[HSE06//r²SCAN+rVV10] initially bare anatase TiO2(101), after replacing 2.6 O per nm² by S, reaction O(surface) + H2S(g) → S(surface) + H2O(g), simulation cell with a 1.16 nm² cross-section parallel to the surface (remark: not checked against measurements): mean energy change of the reaction on going from zero to this coverage = 0.22 eV, mean differential reaction energy over the coverage step from 1.7 per nm² to this coverage = 0.21 eV
[HSE06 hybrid DFT] Si4O5N2 layer on Si(001), Si dangling bond (backed by three Si, a model of the Pb1 centre) with P in place of the Si near the interface, Si side of interface 2, d = 1.1 Å (remark: one site in one model; one charge is only metastable; this method missed its lab check): +2/+1 CTL with respect to the VBM of Si = -0.45 eV, +2/0 CTL with respect to the VBM of Si = -0.76 eV, +1/0 CTL with respect to the VBM of Si = -1.08 eV
[rev-vdW-DF2] otherwise H-covered Si(001)-2×1, band of the antisymmetric Ge-H stretch of GeH3 bonded to Ge (2 modes per cell) at the reacting site after the step GeH4(g) → GeH3* + H* (at the two atoms of one dimer (bare Ge and bare Ge)), 2.4 nm² cell (remark: the product may have lower forms): mean harmonic wavenumber weighted by IR intensity = 2066 cm⁻¹
[r²SCAN ΔSCF] W(110)/monoclinic HfO2(010)/W(110) with an excess of 5.6 O atoms nm⁻², W atom (bonded to 2 O at 2.08 to 2.09 Å and 9 W at 2.70 to 3.23 Å; bonded to the added O; in the electrode's outer plane) at interstitial O (1.5 Å into the monoclinic HfO2(010) from the electrode's outer plane) in a stack (remark: atoms' shifts narrowly missed their lab check; one small model of the interface): BE(W 4f7/2) from the Fermi level after calibration against a single measured line = 31.35 eV, W 4f BE shift vs. the mean BE inside the defect-free electrode = 0.26 eV
[HSE06 hybrid DFT] α-quartz SiO2 (P3221), C on O's site, charge 0, spin 1, about C1 symmetry, nucleus: O with 2 Si at 1.60 to 1.61 Å, 2.77 Å from the atom with the most spin: p-orbital spin population in the atom's PAW sphere = 0.015 electrons
[PBEsol ΔSCF on r²SCAN+rVV10 geometries] clean (0001) surface of ruthenium, surface Ru atom (bonded to 9 Ru, and to O of the adsorbate; level with the adsorbate-free surface's top heavy atom; one of 2 alike) beside the adsorbed product of the step OMe* → H2C=O* + H* (earlier: OMe is adsorbed alone), θ = 0.99 nm⁻² (remark: the product may have lower forms): Ru 3d5/2 core-electron binding energy (CEBE) from EF on a scale anchored to one measured line = 279.83 eV, Ru 3d5/2 chemical shift referenced to the substrate's own Ru 3d5/2 line = -0.16 eV
[LAK on r²SCAN geometries] a-InGaZnO4 (cooling rate 3 K/ps), Ga atom (neighbours O at 1.82, 1.86, 1.86 and 1.96 Å; nearest metal In at 3.01 Å; 2.01 Å from the defect) at an O vacancy (charge +1; the missing O was bonded to 1 In, 1 Ga and 2 Zn; nearest metals In at 1.7 Å, Ga at 2.0 Å, Zn at 2.3 Å, Zn at 2.6 Å and Ga at 3.5 Å) (remark: a learned potential made the glass; this form is never the stable one in HSE06): integrated s spin density within the atom's PAW sphere = -0.003 electrons, p-orbital spin population in the atom's PAW sphere = -0.003 electrons, nd↑ − nd↓ in the atom's PAW sphere = 0.004 electrons
[HSE06 ΔSCF on r²SCAN geometries] β-Si3N4 (P63/m), B on Si's site next to P on Si's site, charge 0, atom: P with 4 N at 1.63 to 1.69 Å, part of the defect (remark: such values missed their lab check, which had only other elements): P 2p XPS chemical shift vs. P on the Si site (q = +1) = -0.78 eV
[r²SCAN+rVV10] antipolar o-HfO2 (Pbca) with Si substituted at 6.25% of the cation sites, coherent with the (111) plane of the polar phase at -1% biaxial strain, in its own most stable orientation, one SQS supercell (Hf30Si2O64): effective coordination number of silicon = 4.7, mean bond length at Si sites = 1.765 Å, effective coordination number of hafnium = 6.8, mean bond length at Hf sites = 2.126 Å, effective coordination number of oxygen = 3.2, mean bond length at O sites = 2.084 Å
[transition-state theory on PBEsol] isolated Rh adatom at an Mn-alloyed B-type step edge on Rh(111) (Mn in alternate edge sites) (remark: the same calculation in r2SCAN+rVV10 missed its lab check on barriers; the adatom is metastable, as it's lower once it enters or rearranges the surface; the added element's arrangement is assumed; the prefactor is assumed, and may be tenfold off; only a scale, as the barrier is under 3 kT): exchange rate per path for step descent at 25 °C = 3.5e+11 s⁻¹, exchange rate per path for step descent at 100 °C = 5e+11 s⁻¹, exchange rate per path for step descent at 250 °C = 7.7e+11 s⁻¹, exchange rate per path for step descent at 400 °C = 9.8e+11 s⁻¹
[rev-vdW-DF2] solid Zr(thd)3(NO3), molecular crystal, P-1, Z = 2 per primitive cell, hypothetical packing taken from the Hf analogue, ordered model of a disordered structure: ρ_calc = 1.243 g/cm^3
[DD-r²SCAN] monoclinic hafnium oxide, vacancy–La complex (V_O–La_Hf), O site, CN = 3 (Hf), d_avg = 2.08 Å, M = 1 μB (q = +2), 0 μB (q = +1) (remark: such values missed their lab check): effective vibrational energy ħΩ of the charge +2 state along the +2/+1 configuration coordinate = 25 meV, energy released on relaxing charge state +1 from the equilibrium geometry of charge state +2 to its own = 1.50 eV, HR factor, q = +1, starting at the q = +2 geometry = 44, effective vibrational energy ħΩ of the charge +1 state along the +2/+1 configuration coordinate = 30 meV, emission linewidth at 0 K for electron capture by the +2 charge state = 0.56 eV
[rev-vdW-DF2] reaction Ir(EtCp)(cod)(g) + 1/2 Si2Cl6(g) + 4 H2(g) → IrSi(s) + cyclo[C(CHCH3)CHCHCHCH](g) + 2 C2H4(g) + C2H2(g) + 2 CH4(g) + 3 HCl(g), cod: 1,5-cyclooctadiene (remark: this method missed its lab check, putting depositions too far uphill): ZPE-uncorrected reaction energy (electronic energies only) = 2.95 eV, reaction Gibbs energy at 200 °C with all gaseous species at partial pressures of 1 bar = -0.36 eV, reaction Gibbs energy at 300 °C with all gaseous species at partial pressures of 1 bar = -1.05 eV, reaction Gibbs energy at 400 °C with all gaseous species at partial pressures of 1 bar = -1.73 eV
[CCSD(T)//ωB97X-D3(BJ)] gas-phase ion-pair formation e⁻ + InMe2(vinyl) → InMe2⁺ + C2H3⁻ + e⁻ (remark: not checked against measurements): thermochemical threshold Eth(0 K) = 8.29 eV
[r²SCAN+rVV10 on rescaled PBEsol geometries] hexagonal titanium (Ti) (P63/mmc, hexagonal), (11-24) face, unreconstructed (0001) vicinal (remark: not checked against measurements; run without spin, though a magnetic state lies lower): surface energy = 2.46 J/m2; vs experiment: Ti (Im-3m): mean surface energy = 1.7 J/m² (high temperature, near melting point)
[HSE06 on r²SCAN+rVV10 geometries] Mg and Nb co-doped wurtzite GaN (33.3% and 16.7% of cation sites, respectively), zero pressure, single Ga24Mg16Nb8N48 SQS realization, uniform (no nucleation or domain walls) switching through the layered hexagonal structure: calculated bandgap (at the transition state) = 2.18 eV